According to HSE03, Cu2SiO4 (I-42d) has a largest spin moment on one atom of 0.805 μB.
According to HSE06, Fr2WOCl5 (I4mm) has an energy of formation of -1.63 eV/atom.